- hexagonal Cr6CaSr2O12 (P-6): DFT (r2SCAN) net magnetic moment 0.86 μB per atom